[r2SCAN] Co2FeHf4 (R-3m): Hf-5d N(EF) per eV per Hf atom = 0.56, Fe-3d N(EF) per eV per Fe atom = 0.37, Co-3d N(EF) per eV per Co atom = 0.39
[r²SCAN+U] PuYCsBr6 (P-31c): formation energy per atom = -2.06 eV/atom
[r2SCAN] GaIrNi3 (P21/c): worst-axis ρ0λ = 17.7 ×10⁻¹⁶ Ω m², transport spin polarization = 50 %
[r2SCAN] GaNi8La3 (R3m): absorptive part ε2 of the interband dielectric function averaged from 800 to 2500 nm = 40
[r²SCAN+rVV10 shifted to the HSE06 gap] Sn2SrSe3 (P-3m1): computed E_onset − Eg = 0.52 eV, energy at which direct absorption first reaches 10 per micrometre = 2.01 eV, α_dir(589 nm) = 13 per μm, maximum theoretical PV efficiency for a 0.5-micrometer-thick absorber (direct absorption only) = 18.1 %
[r²SCAN+rVV10] Nd5LiSe8 (I-4) (remark: 4f levels left out): computed lowest direct bandgap = 1.84 eV
[r²SCAN+rVV10] C16H12Cl4N2 (P21/c): Cl 3p orbital occupancy per atom = 5.0, mean energy of the filled chlorine 3p states measured from the valence band edge = -3.71 eV
[r2SCAN] Al4Ni2HfLa (Amm2): average net Bader charge per La atom = 1.21 e, average net Bader charge per Hf atom = 1.28 e, average net Bader charge per Ni atom = -2.87 e, average net Bader charge per Al atom = 0.81 e
[r2SCAN] BaMnO2Se (Cmcm): Ba 5p orbital occupancy per atom = 5.9, mean energy of the filled barium 5p states measured from the valence band edge = -11.81 eV, Mn 3d orbital occupancy per atom = 5.0, mean energy of the filled manganese 3d states measured from the valence band edge = -3.40 eV, O 2p orbital occupancy per atom = 5.0, mean energy of the filled oxygen 2p states measured from the valence band edge = -3.47 eV
[r2SCAN] GaYLaSi (Amm2): reflectivity at 450 nm = 48 %, reflectivity at 550 nm = 45 %, reflectivity at 633 nm = 47 %, reflectivity at 650 nm = 47 %
[r2SCAN] TiPdAl2 (P4/mmm): Ti-3d N(EF) per eV per Ti atom = 0.78, Pd-4d N(EF) per eV per Pd atom = 0.15, Al-3p N(EF) per eV per Al atom = 0.16
[r²SCAN with spin–orbit coupling] Hf2ON2 (P1): magnitude of the valence-band spin splitting = 0.00 meV, linear spin-splitting coefficient for holes = 0.07 eV Å, spin splitting ΔCB = 0.00 meV, conduction-band spin-splitting constant α = 0.07 eV Å
[r2SCAN] Cr3Mo5 (Cmmm): B0 = 225 GPa
[r2SCAN] AlMoSc (Imma): average net Bader charge per Sc atom = 1.49 e, average net Bader charge per Mo atom = -1.54 e, average net Bader charge per Al atom = 0.06 e
[r²SCAN+rVV10] GaBa2Se4 (P21/c): density-of-states mass of conduction electrons = 2.0 m_0, effective density of states in the conduction band at room temperature = 7.1e+19 per cm³, energy difference between the first and second conduction bands = 0.00 eV, hole effective mass = 1.6 m_0, density-of-states mass md* for holes = 3.8 m_0, valence band effective density of states Nv at room temperature = 1.9e+20 per cm³
[r2SCAN] RbCdB3O6 (C2/c): EFG Vzz (Rb) = 4.27 ×10²¹ V/m², Rb-site field-gradient asymmetry parameter = 0.29, Rb quadrupolar coupling magnitude = 13.8 MHz, maximum rubidium nuclear quadrupole resonance (NQR) frequency = 6.99 MHz, EFG Vzz (Cd) = 5.98 ×10²¹ V/m², Cd-site field-gradient asymmetry parameter = 0.44